Computed values

| formula | symmetry | system | method | remark | result |
|---|---|---|---|---|---|
| SrIrFeGe₂ | F222 | - | PBEsol | doubtful: it relaxed to a cell whose proportions differ from the given one's by over 8% | density of states within about 0.4 eV of the Fermi level 0.678 states/eV per atom; spin polarisation near the Fermi level -37.43 %; highest zone-centre vibration of the computed cell 277.4 cm⁻¹; largest spin moment on one atom 0.723 μB |
| CdTlCl | P4/nmm | - | vdW-DF3-opt1 | - | density of states within about 0.4 eV of the Fermi level 0.113 states/eV per atom |
| Fe₂CoNiPd₄P₄ | I4̄2m | strained +4.5% in shear between [100] and [001] | mTASK | - | density of states within about 0.4 eV of the Fermi level 0.320 states/eV per atom |
| Nb₃Mn₂Pd | P4/mmm | - | PBEsol | - | density of states within about 0.4 eV of the Fermi level 0.705 states/eV per atom |
| CoNi₃Si₈ | Cmmm | - | r²SCAN | - | density of states within about 0.4 eV of the Fermi level 0.163 states/eV per atom |
| Y₄HfZrN₆ | C2/m | - | TM | - | density of states within about 0.4 eV of the Fermi level 0.192 states/eV per atom |
| ScHfIr2 | C2/m | - | r2SCAN+SOC | - | density of states within about 0.4 eV of the Fermi level 0.467 states/eV per atom |
| Si₄Ge₃C | P4̄3m | - | GFN1-xTB (tight binding) | - | density of states within about 0.4 eV of the Fermi level 0.286 states/eV per atom; energy of mixing from SiC and SiGe in the F-43m structure 138.4 meV/atom |
| Ge₃Sb₂SeTe₅ | R3m | - | HSE03 | - | density of states within about 0.4 eV of the Fermi level 0.247 states/eV per atom |
| Sc₆Se₃Te₂O | C2/m | - | PBEsol | - | density of states within about 0.4 eV of the Fermi level 0.541 states/eV per atom; shear modulus (Hill average) 39.79 GPa; Young's modulus (Hill average) 102.2 GPa; highest zone-centre vibration of the computed cell 361.8 cm⁻¹; energy of mixing from Sc2SeTe and Sc2SeO in the R-3m structure 86.94 meV/atom; Poisson's ratio (Hill average) 0.285 |
| NbNi₃ | Fmmm | - | PBEsol | - | density of states within about 0.4 eV of the Fermi level 0.522 states/eV per atom; highest zone-centre vibration of the computed cell 265.7 cm⁻¹ |
| PdB₂O₄ | C2/c | lattice parameters set to ZnB₂O₄ values | r²SCAN | doubtful | density of states within about 0.4 eV of the Fermi level 0.286 states/eV per atom |